Computed values

| Compound | Space group | System | Functional | Remark | Result |
|---|---|---|---|---|---|
| β-Si3N4(0001) surface terminated with 6.0 NH2 and 6.0 NH per nm² | - | band of the N-H stretch of weakly hydrogen-bonded NH bonded to two Si (one mode per cell) at the reacting site after the step N-H* + Hf(OMe)4 → N-Hf(OMe)3* + MeOH, 1.5 nm² per periodic cell | GGA-PBEsol | not checked against measurements; the product may have lower forms | out-of-plane IR intensity per cell 9.3 km/mol |
| amorphous HfO2 on amorphous SiO2 | - | added O atom (bonded to 1 O at 1.45 Å and 1 Si at 1.67 Å with an angle of 106°; 2.2 Å into the amorphous SiO2 from the interface) at interstitial O (charge 0; 2.2 Å into the amorphous SiO2 from the interface) in a stack | HSE | one small model of the interface | ground-state intrinsic atomic orbital charge q_IAO of O -0.46 e |
| α-quartz SiO2(0001) covered with geminal silanols at a density of 9.7 nm⁻² | - | gain peak (mostly the O-H stretch of hydrogen-bonded OH bonded to Si) in the infrared difference spectrum (after less before, reacting groups only, field normal to the surface, 20 cm-1 line width) of the step O-H* + HfCl4 → O-HfCl3* + HCl, 1.4 nm² per periodic cell | r2SCAN+rVV10 | not checked against measurements; the product may have lower forms | integrated absorption intensity A gained per cell, as for one IR line of equal height 20 km/mol |
| Al2O3(1-102) (α phase, hydroxylated, terminal OH: 4.1 nm⁻², bridging OH: 4.1 nm⁻²) | - | Hf atom (bonded to 4 Cl, and to 3 O of the surface) of intact adsorbed HfCl4, surface coverage 0.82 nm⁻² | r2SCAN+rVV10 | a bond of the surface opens | smallest bond length d(Hf–Cl) 2.41 Å; longest Hf–Cl bond length 2.61 Å; minimum Hf–O bond distance to the substrate 2.18 Å; largest Hf(adsorbate)–O(surface) bond distance 2.21 Å; height above the topmost non-hydrogen atom of the adsorbate-free surface 0.5 Å |
| (01-12) InF3 | - | ligand transfer F* + AlCl(CH3)2 → Cl* + AlF(CH3)2, which hands Cl to a top In atom (originally bonded to 6 F; already with 1 Cl in place of as many F), 1.17 nm² slab cell | transition-state theory on r2SCAN+rVV10 | this method missed its lab check on barriers; a barrierless path may exist; a higher saddle may lie on the way; a lower path may exist; other bonds change too; the barrier may be largely the molecule's release from another site; the products lie above the transition state | base-10 logarithm of the forward rate constant in s⁻¹ at 150 °C, with the adsorbed state as the initial state -0.7; base-10 logarithm of the forward rate constant in s⁻¹ at 250 °C, with the adsorbed state as the initial state 1.8; base-10 logarithm of the forward rate constant in s⁻¹ at 350 °C, with the adsorbed state as the initial state 3.5 |
| gaseous RuH(hfac)(CO) | - | name: carbonyl(hexafluoroacetylacetonato)hydridoruthenium | ωB97M-V//ωB97X-D3(BJ) | not checked against measurements | adiabatic ionization energy 8.49 eV |
| 4H-silicon carbide | - | N_C-V_C pair, one C(h) and one C(k) site, total magnetic moment 0 μB in charge state +3 and 1 μB in charge state +2, metastable configuration for charge +2 | r2SCAN + one-dimensional multiphonon theory with HSE06 coupling | the pair isn't bound at some charges; from an extrapolated curve; other routes probably dominate; such values missed their lab check badly, and real capture can be far faster | direct multiphonon electron capture cross-section at 300 K, charge state +3 3.8e-21 cm² |
| rutile titania | - | Os_Ti center, spin state with total moment 1 μB for defect charge +3 and 2 μB for defect charge +2 | HISS | depends on the cell's size | generalized coordinate change ΔQ, charge states +3/+2 1.65 amu^½ Å; maximum atomic displacement between charge states +3 and +2 0.08 Å |
| purple gold | Fm-3m | free-standing 1.17 nm diameter [100] nanowire, 36 atoms/cell, cell formula Al24Au12 | r²SCAN | partly reconstructed from the ideal cut | electronic density of states at the Fermi energy, N(EF) 0.637 states/(eV atom) |
| a-In–Ga–Zn–O with cation ratio In:Ga:Zn = 2:1:1 | - | O atom (bonded to 4 In; 2.60 Å from the defect) at interstitial H (charge +1; as a hydroxyl; nearest metals In at 2.5 Å, In at 2.5 Å, Ga at 2.5 Å, Ga at 2.5 Å and In at 2.9 Å) | r²SCAN | not checked against measurements; a learned potential made the glass; without the cell's charged background, about 0.2 eV higher per unit of positive charge; with the core hole its sign may differ | initial-state chemical shift of the O 1s binding energy from its mean in the defect-free film 0.00 eV; initial-state O 1s core-level binding energy shift relative to the same atom in the defect-free structure 0.01 eV |
| alpha-germanium | - | Mg_Ge center, at the measured lattice, charge -1, spin 1/2, about Cs symmetry, nucleus: Ge with 3 Ge at 2.42 to 2.44 Å and 1 Mg at 2.51 Å, 4.17 Å from the atom with the most spin, mean of 2 alike | PBEsol on HSE06 geometries | not fully relaxed; probably depends on the cell's size; sensitive to the k-mesh | Voronoi atomic spin population ρ 0.026 electrons |
| pre-reaction complex of the gas-phase insertion RhCl3 + SiF2 → Rh(SiClF2)Cl2 | - | singlet state | ωB97X-D3(BJ) | - | bond length d_Rh–F of the additional bond between the two reacting species 2.17 Å; MBO(Rh–F) for the additional bond between reactants 1 and 2 0.23; Hirshfeld partial charge summed over the first reactant's atoms 0.07 e |
| R3m InGaZnO4 with Ge substituted for 4% of the Ga atoms (4.9×10²⁰ cm⁻³) | - | crystalline, separate Ga and Zn layers, periodic dopants (q = 0), undoped r2SCAN cell, w/o SOC | r²SCAN | the same calculation in HSE06 missed its lab check | c-axis electron conductivity mass of the pristine host under equivalent rigid-band n-type doping 0.355 m0; optical effective mass normal to c of the undoped host at the same electron density in the rigid-band approximation 0.354 m0 |
| a-In–Ga–Zn–O with cation ratio In:Ga:Zn = 1:3:2 | - | Zn atom (bonded to 4 O; 3.36 Å from the defect) at interstitial H (charge -1; as a hydroxyl; nearest metals Zn at 2.4 Å, Ga at 2.4 Å, In at 2.7 Å, Zn at 2.8 Å and Zn at 2.8 Å) | r²SCAN | such values missed their lab check; a learned potential made the glass; metals trap two of the electrons, and in HSE06 such forms are almost never as stable as charge +1 | C_Q(⁶⁷Zn) 16.6 MHz; η (EFG) 0.66 |
| H-covered Al0.5Ga0.5N(0001) surface | - | reaction H* + H* → H2(g) (recombinative desorption) at two neighbouring top atoms (Ga-H and Ga-H), H on three of every four top atoms, 1.02 nm² cell | HSE06-D3(BJ)//r2SCAN+rVV10 | r2SCAN+rVV10 missed its lab check on barriers; one random arrangement of the alloy | activation energy Ea 2.67 eV; ΔE‡_rev (adsorbed products → TS) 0.51 eV |
| a C dangling bond (backed by three Si) with added H near the interface of Al2O3 on 4H-SiC(0001) | - | 1.0 Å into the 4H-SiC from interface 2, the C face, (000-1), of 4H-SiC against Al2O3 | HSE | one site in one model; a lower structure may be missing; a lower state of another sort isn't counted; this method missed its lab check | hydrogen binding energy (> 0 if bound) relative to the interstitial 4.8 Å within 4H-SiC, EF at the VBM of 4H-SiC 2.59 eV; binding energy (bound if positive) versus interstitial H at a depth of 4.8 Å in 4H-SiC, Fermi energy at mid-gap of 4H-SiC 3.98 eV; binding energy (positive if bound) relative to interstitial H 4.8 Å into the 4H-SiC, Fermi level at the CBM of 4H-SiC 1.27 eV |